r2SCAN ΔSCF gives an O atom (neighbours Zn at 1.97 Å (which has 4 O), In at 2.17 Å (6 O), In at 2.17 Å (6 O), In at 2.22 Å (5 O)) in amorphous indium zinc oxide with an atomic In:Zn ratio of 1:1 (defect-free, quenched sample 3) (remark: not checked against measurements; a learned potential made the glass) an O 1s XPS binding energy shift vs. the mean over O atoms in the defect-free film of -0.07 eV. RPBE ΔSCF on r2SCAN+rVV10 geometries predicts that an O atom (bonded to H and C) of intact adsorbed acetic acid on bare Ru(0001) (coverage 0.99 per nm²) (remark: not checked against measurements) has a binding-energy shift ΔE_b of the O 1s photoemission peak after adding the work function of the surface without adsorbates, taking O attached to H and C in gas-phase AcOH as zero of -2.06 eV. HSE06 ΔSCF predicts that an O atom (bonded to 2 Si at 1.62 to 1.64 Å with an angle of 145°; 1.1 Å into the amorphous Al2SiO5 from the interface at the N face (000-1) of GaN) in a stack of Al2SiO5 film on the GaN(0001) substrate (remark: atoms' shifts narrowly missed their lab check; one small model of the interface) has an O 1s BE shift (reference: mean peak position inside the amorphous Al2SiO5 film) of 0.00 eV. PBEsol ΔSCF on r2SCAN+rVV10 geometries gives an O atom (in AlCl3HHfO2; bonded to H and Al; accepting an H bond from O) of the adsorbed product of the step Al-O-H* + HfCl4 → Al-O-HfCl3* + HCl (earlier: AlMe3 monomer binds at O-H and loses Me as CH4, then H2O replaces the grafted group's Me with OH, releasing CH4 (twice)) on (101) face of alpha-cristobalite SiO2 carrying 4.9 hydroxyls per square nanometre as single silanols (coverage 0.61 per nm²) (remark: not checked against measurements; the product may have lower forms) a XPS chemical shift of O 1s vs. O bonded to 2 H in H2O(g) of -2.05 eV.